DFT results

In3Ga3Se4Te2 in Cm by LDA => hole effective mass m_h* harmonically averaged over directions 0.157 m_0
cubic WIrO6 in Fm-3m by PBEsol => DOS near E_F (about ±0.4 eV) 0.512 states/eV per atom
tetragonal Li2HgSiSe4 in I-42m by EV93 => average high-frequency dielectric constant 6.037, directionally averaged long-wavelength refractive index 2.457
MgLaNO in Pca21, (100) surface, 8.5 Å film by r²SCAN => ionization potential 3.60 eV
rhombohedral CaYTeSe (11-20) surface in R3m, film thickness 8.4 Å by HSE06 => DOS near E_F (about ±0.2 eV) 0.472 states/eV per atom
trigonal WMoCr in P3m1 by r²SCAN+rVV10 => DOS near E_F (about ±0.4 eV) 0.531 states/eV per atom
Mg2Zn2STe3 in Pm, I substituting for S, 1 in 4 by r²SCAN+SOC (remark: doubtful) => substitution energy E_sub 2.20 eV
tetragonal Mg4Pt5Cu in P4/mmm, Cu_Mg× (site 1 of 2), supercell of 40 atoms by r²SCAN => DOS near E_F (about ±0.4 eV) 0.272 states/eV per atom
cubic RhGaSb in F-43m by EV93 => DOS near E_F (about ±0.2 eV) 0.394 states/eV per atom, avg. Fermi velocity v_F 7.718 10⁵ m/s
hexagonal YScIr (10-10) surface in P-62m, film thickness 6.1 Å by PBEsol => DOS near E_F (about ±0.2 eV) 1.197 states/eV per atom
rhombohedral Au2AgZn4 in R-3m by r²SCAN => a-axis lattice constant 4.383 angstrom, c lattice constant 20.91 angstrom, D_calc 10.93 g/cm³, average nearest-neighbor distance 2.591 angstrom, minimum interatomic distance 2.558 angstrom
orthorhombic MoRhP (0 1 0) surface in Pnma, film thickness 7.8 Å by PBEsol => DOS near E_F (about ±0.2 eV) 0.979 states/eV per atom
orthorhombic FePt6 in Immm by r²SCAN => net magnetization 0.67 μB/atom
CaCl2 in P42/mnm by HSE06 => enthalpy of formation -2.58 eV atom⁻¹ [expt.: CaCl2 (Pnnm): formation enthalpy -795.4 kJ/mol (298 K)]
tetragonal Cs2PtCl4 in P4/mmm, V_Cl×, supercell size: 28 atoms, reference: pure elements by PET-OMat-S (machine-learned potential) => formation energy E_f 3.11 eV
HfTiNbN3 in P3m1, (11-20) surface, 6.2 Å film by HSE06 => work function 3.15 eV
PbZrO3 in P21/c, P substituting for O (next to 3 Zr), 1 in 24 by r²SCAN => a-axis lattice constant 6.961 angstrom, length of lattice vector b 5.654 angstrom, c lattice constant 7.907 angstrom, mean dopant–neighbour distance over the 3 closest atoms 2.658 angstrom, volume change per atom 2.771 %
monoclinic GeC in P2/m, O_i×, supercell of 32 atoms by r²SCAN => calculated occupied-unoccupied gap 0.090 eV
tetragonal LaAlO3 in I4/mcm, Ba_La, 12.5% Ba-doped by PBEsol => a-axis lattice constant 5.354 angstrom, c lattice constant 7.592 angstrom, mean dopant–neighbour distance over the 12 closest atoms 2.751 angstrom, volume change per atom 0.891 %
monoclinic Zr3C2O in C2/m, F_O, 1-in-6 replacement by r²SCAN => DOS near E_F (about ±0.4 eV) 0.259 states/eV per atom
trigonal Mg2HgZnS4 in P3m1 by HSE06 => enthalpy of formation -1.08 eV atom⁻¹
TiNbAl6 in C2/m, (010) surface, 9.5 Å film by PBEsol => surface energy 2.10 J m-2
Ag2ZnSiS4 in Pc by OFR2 => calculated largest energy gap near the Fermi level 1.820 eV, calculated occupied-unoccupied gap 1.820 eV [expt.: optical gap 3.28 eV]
orthorhombic Ca2LaGaN in Cmmm by PBEsol => a-axis lattice constant 6.768 angstrom, length of lattice vector b 6.778 angstrom, c lattice constant 5.023 angstrom, D_calc 4.364 g/cm³, average nearest-neighbor distance 2.616 angstrom, average distance from Ga to its 12 nearest neighbors 3.442 angstrom
hexagonal La2PdSi3 in P6/mmm by MS-B86bl => DOS near E_F (about ±0.4 eV) 0.412 states/eV per atom
Zr6S3Se8Cl, isolated sheet, two solute atoms far from each other by PBEsol (remark: doubtful) => work function 5.04 eV
Y3NiCu2Al3 in P31m, neutral Al vacancy, 27-atom cell by r²SCAN+SOC => DOS near E_F (about ±0.4 eV) 0.678 states/eV per atom
rhombohedral Cu2SnCl6 in R-3, isolated sheet, 2-layer by rVV10 => electron affinity χ 5.85 eV
tetragonal AgTlI2 in I4/mcm by r²SCAN => calculated direct gap E_g,dir 1.918 eV
cubic Sr2Ir2O7 in Fd-3m, V_Ir×, supercell of 44 atoms by optB88-vdW => DOS near E_F (about ±0.4 eV) 0.702 states/eV per atom, spin polarization near E_F 13.03 %, total spin magnetic moment of the cell 4.225 μB, maximum local spin moment 0.569 μB
Ti2AlC in R3m, (11-20) surface, 4.5 Å film by PBEsol => calculated band gap E_g 0.00 eV [expt.: bulk Ti2AlC (MAX phase): band gap 0 eV (metallic, no gap)]
cubic La3ScAl4O12 in Im-3m by MACE-MPA-0 (machine-learned potential) (remark: doubtful: the cell and its end members may not have kept one structure) => alloy formation enthalpy from the Pm-3m parent compounds LaAlO3 and ScAlO3 8.516 meV per atom